1. Pd<sub>5</sub>Ti<sub>3</sub> [No. 123], +1.6% (110) biaxial strain, out-of-plane dimension fixed: PBEsol average DOS within approximately ±0.2 eV of the Fermi level 0.706 states/eV per atom, energy relative to the unstrained structure 9.957 meV atom⁻¹, average of the two in-plane principal stresses (tension taken as positive) 6.258 GPa
2. ordered PdTeSe<sub>0.5</sub>S<sub>0.5</sub> [No. 6]: r2SCAN room-temperature resistivity 35.6 micro-ohm cm
3. InB3N4 [P-4m2]: RPA@r2SCAN formation energy -0.52 eV atom⁻¹
4. CuBa<sub>2</sub>TeO<sub>6</sub> [No. 139]: PBEsol net magnetization 0.09 Bohr magnetons per atom
5. CoNiS<sub>2</sub> [No. 115]: rVV10+SOC calculated electronic band gap 0.00 eV
6. Pd<sub>3</sub>YMg<sub>2</sub> [No. 123]: optB88-vdW volume 18.0 Å³/atom
7. Pd<sub>3</sub>Rb<sub>2</sub>Se<sub>4</sub> [No. 69], lattice fixed to that of Cs<sub>2</sub>Pd<sub>3</sub>Se<sub>4</sub>: HSE06 mean NN distance 2.750 angstrom, average of the 17 shortest interatomic distances from the Rb site 3.994 angstrom
8. Ti3Zn2Ga [P4/mmm]: HSEsol softest optical mode frequency at q = 0 (negative if unstable) 107.8 cm^-1